{"formula": "orthorhombic MgCd₂Te₃", "sg": "C222", "case": "C222 chemical order, 27% hetero-pairs", "xc": "PET-MAD-S 1.6 (machine-learned potential)", "V/N [Å³/atom]": 30.9}
{"formula": "Ti3VC3", "sg": "Cmcm", "xc": "HISS", "V/N [Å³/atom]": 10.9}